DFT results

vdW-DF3-opt1 run on Na2AgF3 (space group Immm) finished: ΔE_f = -2.2 eV per atom
AM05 run on Ru3TiAl2 (space group P-3m1) finished: ΔE_f = -0.7 eV per atom
PET-OMat-S (machine-learned potential) run on SrCaGe2TeS3 (space group Pm) finished: ΔE_f = -1.0 eV per atom
r²SCAN run on Ca2PbS3 (space group P-3m1) finished: ΔE_f = -1.8 eV per atom
r²SCAN run on Cu2InAlS4 (space group I-4) finished: ΔE_f = -0.8 eV per atom
BEEF-vdW run on B-V2O5 (space group C2/c) finished: ΔE_f = -2.2 eV per atom; vs experiment: V2O5 (Pmmn): formation enthalpy = -380 kcal/mol (298 K)
HSE06+D3(BJ) run on HfSn3S4Se4 (space group P3m1) finished: ΔE_f = -0.8 eV per atom
MACE-MPA-0 (machine-learned potential) run on MoZn5 (space group Cmmm) finished: ΔE_f = 0.0 eV per atom